Computed values

crystal & system & theory & remark & result \\
\hline
am-SiO2 with a surface OH concentration of 4.1 per nm² & O atom (bonded to C and Hf; accepting an H bond from O; one of 4 alike) of intact adsorbed Hf(OiPr)4, at a coverage of 0.34/nm² & PBEsol ΔSCF on r2SCAN+rVV10 geometries & not checked against measurements; one small patch, and a learned potential made the glass; the surface is metastable, as it has a lower form; at best metastable, as a reacted form is lower & core-level O 1s binding-energy shift (relative to O bonded to C and Hf in gaseous Hf(OiPr)4) -0.05 eV \\
HfO2 on SiO2 (both amorphous) & added O atom (bonded to 1 Si at 1.62 Å and 1 Hf at 1.97 Å with an angle of 149°; 0.7 Å into the amorphous SiO2 from the interface) at interstitial O (charge 0; 0.7 Å into the amorphous SiO2 from the interface) in a stack & HSE06 ΔSCF & atoms' shifts narrowly missed their lab check; one small model of the interface; includes a wider rearrangement of the stack; atoms move off their sites; includes this model's interface dipole & ΔE_B(O 1s) referenced to the average line position inside the a-HfO2 layer without the defect 0.56 eV \\
hydroxylated monoclinic HfO2(-111) surface (2.3 terminal OH/nm², 2.3 bridging OH/nm²) & O atom (in C3H8AlO2; bonded to C and Al, and to Hf of the surface) of the adsorbed product of the step O-AlMe(OiPr)* + H2O → O-Al(OH)(OiPr)* + CH4 (earlier: AlMe2(OiPr) monomer binds at O-H and loses Me as CH4), at a coverage of 0.76/nm² & HSE06 ΔSCF on r2SCAN+rVV10 geometries & not checked against measurements; the product may have lower forms & O 1s core-level shift with respect to O bound to C and Al in gaseous dimethylaluminum isopropoxide 0.01 eV \\